Relaxed structures from a DFT study of the reaction Si3H8* → SiH3SiH2SiH2* + H* on Si-terminated PtSi(011) (axes b < a < c) precovered with 4.4 PF3 per nm²

They can include metastable forms and reference structures, such as a clean host or a free molecule. Learned potentials proposed many of the starting structures, and made any amorphous part.

A slab (F21P7Pt48Si48), relaxed in rev-vdW-DF2 with the first 48 atoms held:
124
Lattice="13.2958 0 0 -5.9615 11.8844 0 0 0 27.5" pbc="T T F"
Si 6.135 1.099 6
Si 12.101 1.52 6
Si 1.321 4.07 6
Si 7.286 4.491 6
Si -3.494 7.041 6
Si 2.472 7.462 6
Si 4.988 10.012 6
Si -2.342 10.433 6
Pt 3.877 0.831 6.859
Pt 8.06 2.352 6.859
Pt -0.938 3.802 6.859
Pt 3.245 5.323 6.859
Pt 7.544 6.773 6.859
Pt -1.569 8.294 6.859
Pt 2.729 9.744 6.859
Pt 6.912 11.265 6.859
Pt 10.164 0.376 7.21
Pt 1.167 1.826 7.21
Pt 5.35 3.347 7.21
Pt 9.648 4.797 7.21
Pt 0.535 6.318 7.21
Pt 4.834 7.768 7.21
Pt -4.279 9.289 7.21
Pt 0.019 10.739 7.21
Si 7.906 0.108 8.069
Si 10.422 2.658 8.069
Si 3.091 3.079 8.069
Si 5.607 5.629 8.069
Si -1.723 6.051 8.069
Si 0.793 8.601 8.069
Si 6.758 9.022 8.069
Si -4.021 11.572 8.069
Si 4.608 0.151 9.099
Si 7.124 2.701 9.099
Si -0.206 3.122 9.099
Si 2.31 5.672 9.099
Si 8.275 6.093 9.099
Si -2.505 8.643 9.099
Si 3.461 9.065 9.099
Si 5.977 11.615 9.099
Pt 0.567 0.984 9.958
Pt 4.866 2.433 9.958
Pt 9.049 3.955 9.958
Pt 0.051 5.405 9.958
Pt 4.234 6.926 9.958
Pt 8.533 8.376 9.958
Pt -0.58 9.897 9.958
Pt 3.719 11.347 9.958
Pt 6.964 0.504 10.25
Pt 11.176 1.95 10.26
Pt 2.153 3.456 10.31
Pt 6.335 4.928 10.269
Pt -2.66 6.454 10.267
Pt 1.521 7.898 10.28
Pt 5.817 9.427 10.289
Pt -3.297 10.864 10.276
Si -1.922 4.273 11.032
Si 6.56 7.245 11.01
Si 1.735 10.206 11.03
Si 2.893 1.288 11.075
Si 8.961 1.63 11.148
Si 4.109 4.616 11.265
Si -0.703 7.584 11.279
Si 7.767 10.565 11.286
Si 5.594 1.64 12.231
Si 9.286 7.562 12.248
Si 4.448 10.503 12.249
Si -0.418 1.137 12.29
Si 8.111 4.094 12.279
Si 0.782 4.553 12.26
Si 3.26 7.06 12.297
Si -1.575 10.045 12.302
Pt 10.114 5.381 12.906
Pt 5.288 8.319 12.902
Pt 0.422 11.32 12.866
Pt 10.546 0.871 13.029
Pt 1.614 2.393 13.005
Pt 7.35 6.258 13.004
Pt 2.5 9.241 13.049
Pt 3.651 0.352 13.139
Pt -1.199 3.293 13.061
Pt 5.748 3.895 13.073
Pt 0.912 6.799 13.052
Pt -3.925 9.813 13.071
Pt 7.908 1.886 13.272
Pt 3.146 4.921 13.625
Pt -1.658 7.89 13.625
Pt 6.737 10.838 13.709
Si 1.481 0.224 14.147
Si 2.52 11.488 14.131
Si 3.971 2.561 14.153
Si 9.903 3.179 14.167
Si -1.039 5.47 14.189
Si 5.263 6.216 14.219
Si 7.433 8.426 14.178
Si 0.432 9.241 14.254
P 2.488 5.157 15.783
P -2.268 8.198 15.777
P 5.809 10.994 15.762
P 6.39 7.2 16.21
F 4.716 9.939 16.167
P 1.322 10.645 16.159
F 11.047 0.406 16.261
P 10.895 4.298 16.32
F 1.222 4.372 16.289
F 2.145 6.576 16.348
F -2.717 9.622 16.257
F -3.455 7.361 16.372
P 1.823 0.822 16.458
F 7.196 5.892 16.608
F 11.703 3.015 16.789
F -0.121 10.966 16.784
F 3.496 4.69 16.892
F -1.184 7.931 16.877
F 0.558 1.521 17.048
F 2.921 1.818 16.961
F 6.772 10.814 16.992
F 1.826 9.44 17.066
F 2.026 11.773 17.084
F 9.57 4.12 17.196
F 5.119 7.1 17.188
F 7.165 8.155 17.263
F -1.727 5.297 17.391
F -3.942 11.564 17.502
